Simulation summary

| compound | symmetry | case | functional | average DOS within approximately ±0.2 eV of the Fermi level [states/eV per atom] | Fermi velocity averaged over the Fermi surface [10⁵ m/s] | E_strained − E_unstrained [meV/atom] | uniaxial stress (+ tensile, − compressive) [GPa] |
|---|---|---|---|---|---|---|---|
| hexagonal LaIrZn | P-6m2 | +2.4% strain applied along the [1-100] axis | HSEsol | 0.407 | 4.912 | -1.230 | -0.975 |